Computed values

Crystal & System & Method & Remark & Result \\
\hline
clean ruthenium (0001) surface & reaction Ru(PhEt)(Et-chd) → Ru(PhEt)* + Et-chd* (Ru(PhEt)(Et-chd) = (1-ethyl-1,4-cyclohexadiene)(ethylbenzene)ruthenium) at a full inhibitor layer of acetylacetone (enol) (bound by Hacac → C5H7O2* + ½ H2; 2.5 per nm²), less one molecule per cell,, 1.57 nm² of surface per supercell & optB88-vdW//r2SCAN+rVV10 & not checked against measurements; a spectator ligand has slipped on or left its metal; the inhibitors move aside, over an unknown barrier & ΔE_rxn (separated reactants → adsorbed products) -1.29 eV \\
clean molybdenum (110) surface & reaction [S]* + MoO2Cl2 → Cl* + [S]MoO2Cl* at a full inhibitor layer of hexanethiol (bound by HexSH → C6H13* + S* + ½ H2; 2.6 per nm²), 1.54 nm² of surface per supercell & r2SCAN+rVV10 & not checked against measurements & ΔE_rxn (separated reactants → adsorbed products) -2.20 eV; reaction energy from the separated reactants to the separated products 3.78 eV \\